Computed values

## Ba2FeUO6 (Fm-3m), interstitial Ni
r²SCAN+U results
binding energy of one added Ni atom: -3.04 eV
volume that one added Ni atom takes up: 16.6 Å³
change of the cell's net moment with one Ni atom added: 0.00 μB

## ScTi$_2$N (Cmmm), $\mathrm{Ni_{i}}$
r2SCAN meta-GGA results
binding energy of one added Ni atom: -1.08 eV
volume that one added Ni atom takes up: 13.9 Å³
change of the cell's net moment with one Ni atom added: 2.01 μB

## Ni$_2$Si$_3$ (P6$_3$/mmc), $\mathrm{Ni_{i}}$
r2SCAN meta-GGA results
binding energy of one added Ni atom: 0.67 eV
volume that one added Ni atom takes up: 9.2 Å³
change of the cell's net moment with one Ni atom added: 0.00 μB

## ZnIn$_2$GeN$_4$ (I$\bar{4}$2m), $\mathrm{Ni_{i}}$
r2SCAN meta-GGA results
remark: with the framework broken
binding energy of one added Ni atom: -2.30 eV

## Hf$_3$N (R$\bar{3}$c), $\mathrm{Ni_{i}}$
r2SCAN meta-GGA results
binding energy of one added Ni atom: -0.85 eV
volume that one added Ni atom takes up: 13.6 Å³
change of the cell's net moment with one Ni atom added: 0.00 μB

## Hg$_2$CdSe$_3$ (Cc), $\mathrm{Ni_{i}}$
r²SCAN+rVV10 results
binding energy of one added Ni atom: -1.26 eV
volume that one added Ni atom takes up: 5.2 Å³
change of the cell's net moment with one Ni atom added: 0.06 μB

## BaDyFe$_4$O$_7$ (P1), $\mathrm{Ni_{i}}$
r²SCAN+U results
remark: with the framework broken
binding energy of one added Ni atom: -2.64 eV

## Nb14S5 (Pnma), interstitial Ni
r2SCAN meta-GGA results
binding energy of one added Ni atom: -1.22 eV
volume that one added Ni atom takes up: 10.3 Å³
change of the cell's net moment with one Ni atom added: 0.00 μB

## Zr$_6$C$_3$O$_2$ (C2/m), $\mathrm{Ni_{i}}$
r2SCAN meta-GGA results
binding energy of one added Ni atom: -0.95 eV
volume that one added Ni atom takes up: 10.3 Å³
change of the cell's net moment with one Ni atom added: 0.00 μB

## GaTi$_4$N$_3$ (P6$_3$/mmc), $\mathrm{Ni_{i}}$
r2SCAN meta-GGA results
binding energy of one added Ni atom: -0.85 eV
volume that one added Ni atom takes up: 7.9 Å³
change of the cell's net moment with one Ni atom added: 0.00 μB

## Zr$_5$CN$_4$ (R$\bar{3}$m), $\mathrm{Ni_{i}}$
r2SCAN meta-GGA results
binding energy of one added Ni atom: -4.69 eV
volume that one added Ni atom takes up: 13.6 Å³
change of the cell's net moment with one Ni atom added: 0.00 μB

## G-lanthanum pyrosilicate (P2$_1$/c), $\mathrm{Ni_{i}}$
r2SCAN meta-GGA results
binding energy of one added Ni atom: -3.08 eV
volume that one added Ni atom takes up: 3.0 Å³
change of the cell's net moment with one Ni atom added: 0.00 μB